bare β-Si3N4(0001), Si atom (in Cl4Si2; bonded to Cl and Si, and to 3 N of the surface) of reacted Si2Cl6 (split into Cl4Si2 (on N and Si) and 2 × Cl (on Si)), coverage 0.67 per nm² by r2SCAN ΔSCF on r2SCAN+rVV10 geometries (remark: not checked against measurements; the surface is metastable, as it has a lower form; other products may be lower) -> Si 2p3/2 binding energy shift relative to Si bonded to 3 Cl and Si in gas-phase Si₂Cl₆ -0.79 eV, ΔBE_initial-state(Si 2p3/2) vs. Si bonded to 3 Cl and Si in Si₂Cl₆(g) 0.71 eV, ΔBE_final-state(Si 2p3/2) vs. Si bonded to 3 Cl and Si in Si₂Cl₆(g) -1.50 eV